Calculations on tetragonal ZrSiSe(001) grown on orthorhombic Sc2S3(001) with r²SCAN+rVV10 yield a shortest nearest-neighbor distance across the interface of 3.16 Å and an interface dipole Δ of -0.15 eV. With r²SCAN with HSE06 band edges, we obtain for YPb3 on AlGaSb2(001) (remark: this method failed its lab check) an n-type Schottky barrier height of 0.06 eV and a p-type Schottky barrier height of 0.79 eV. With HSE06 with spin–orbit coupling, we obtain for the Ge0.53125Si0.46875–Ge0.84375Si0.15625 heterointerface, strained to Si0.25Ge0.75 (001) a barrier height for electrons going from Ge0.53125Si0.46875 to Ge0.84375Si0.15625 of 0.296 eV, a barrier height for holes going from Ge0.53125Si0.46875 to Ge0.84375Si0.15625 of -0.233 eV, a computed E_g(Ge0.53125Si0.46875) of 0.836 eV and a computed E_g(Ge0.84375Si0.15625) of 0.899 eV. Calculations on tetragonal CoSn2(101) grown on rhombohedral In6WO12(12-3-1) with r²SCAN+rVV10 yield a shortest nearest-neighbor distance across the interface of 1.90 Å and an interface dipole Δ of -0.26 eV.